Simulation summary

compound  symmetry  theory  result
Sr4RhO6  R-3c  DFT-r2SCAN  mean on site force constant (Sr) 122 N/m; mean on site force constant (Rh) 492 N/m; mean on site force constant (O) 135 N/m
rhombohedral La2ZnFeO6  R-3  r2SCAN+U  mean on site force constant (La) 144 N/m; mean on site force constant (Zn) 184 N/m; mean on site force constant (Fe) 331 N/m; mean on site force constant (O) 131 N/m
CuMgO2  I41/amd  DFT-r2SCAN  mean on site force constant (Cu) 215 N/m; mean on site force constant (Mg) 171 N/m; mean on site force constant (O) 190 N/m
orthorhombic Lu(SeO3)Cl  Pnma  DFT-r2SCAN  mean on site force constant (Lu) 221 N/m; mean on site force constant (Se) 545 N/m; mean on site force constant (Cl) 58 N/m; mean on site force constant (O) 244 N/m
monoclinic RhAs2  P2_1/c  DFT-r2SCAN  mean on site force constant (Rh) 263 N/m; mean on site force constant (As) 198 N/m
β-Ca3Al2N4  -  DFT-r2SCAN  mean on site force constant (Ca) 129 N/m; mean on site force constant (Al) 339 N/m; mean on site force constant (N) 211 N/m
monoclinic MoAl4  Cm  DFT-r2SCAN  mean on site force constant (Mo) 261 N/m; mean on site force constant (Al) 123 N/m
Mg2PN3  Cmc21  DFT-r2SCAN  mean on site force constant (Mg) 176 N/m; mean on site force constant (P) 734 N/m; mean on site force constant (N) 365 N/m